Computed values

monoclinic HfO₂ (No. 14), nitrogen-vacancy pair (N_O–V_O), 4-fold Hf-coordinated O site (mean distance 2.20 Å) and 4-fold Hf-coordinated O site (mean distance 2.20 Å), total magnetic moment 1 μB for q = 0 and 0 μB for q = -1, metastable configuration for q = 0 / DD-r2SCAN (remark: such values missed their lab check) / relaxation energy (charge 0, from the geometry of charge -1) 0.99 eV / Huang Rhys factor (charge 0, from the geometry of charge -1) 29 / effective phonon energy (charge 0, along the 0/-1 configuration coordinate) 27 meV / relaxation energy (charge -1, from the geometry of charge 0) 0.97 eV / Huang Rhys factor (charge -1, from the geometry of charge 0) 28 / effective phonon energy (charge -1, along the 0/-1 configuration coordinate) 28 meV